{"formula": "Ba3FeTa2O9", "sg": "P-3m1", "case": "-3% biaxial strain in the (0001) plane", "xc": "r2SCAN meta-GGA", "a-axis lattice constant [Å]": 5.601, "length of lattice vector c [Å]": 7.259, "crystal density [g/cm^3]": 8.198, "⟨d_NN⟩ [Å]": 2.138, "shortest Ta nearest-neighbour distance [Å]": 1.929, "maximum first-shell bond length around tantalum [Å]": 2.052}
{"formula": "Cu5PtNi5W", "sg": "Cm", "case": "under an applied pressure of 5 GPa", "xc": "r2SCAN meta-GGA", "a-axis lattice constant [Å]": 10.95, "cell parameter along the b axis [Å]": 3.638, "length of lattice vector c [Å]": 6.914, "crystal density [g/cm^3]": 11.94, "⟨d_NN⟩ [Å]": 2.464, "shortest Pt nearest-neighbour distance [Å]": 2.539}